RbIn₂GaI₄ in P2/m by DFT (PBEsol) -> volume 40.2 Å3/atom
BaSrPbF₆ in Imm2, -1% strain applied along the [100] axis by PET-OMat-S (machine-learned potential) -> volume 18.4 Å3/atom
Cs2LiYI6 in Fm-3m by DFT (r2SCAN) -> volume 43.2 Å3/atom
Y₅ScSb₆ in C2/m, -1.5% biaxial strain parallel to (001) by PET-OMat-S (machine-learned potential) -> volume 28.8 Å3/atom
Pb₃SSe₂ in P3̄m1, +0.75% biaxial strain parallel to (0001) by DFT-LDA -> volume 26.4 Å3/atom
W₃Si₂ in P4/mbm, -1% biaxial strain parallel to (001) by HISS+SOC -> volume 13.9 Å3/atom
SbIn₃S₄Te₂ in Cm, +0.8% strain applied along the [001] axis by PET-OMAD-S+D3(BJ) (machine-learned potential) -> volume 29.0 Å3/atom
ScTa₂Ga₄ in I4/mmm by r2SCAN+rVV10 -> volume 16.9 Å3/atom